[HSE06 ΔSCF on r2SCAN+rVV10 geometries] Y2O3(111) (bixbyite, clean surface), O atom (in C5H7O2; bonded to C, and to Y of the surface) of reacted acetylacetone (enol) (split into C5H7O2 (on Y) and H (on O)), at a coverage of 0.52/nm² (remark: not checked against measurements; other products may be lower): O 1s XPS chemical shift from O bound to C in gas-phase acetylacetone (Hacac) = -0.62 eV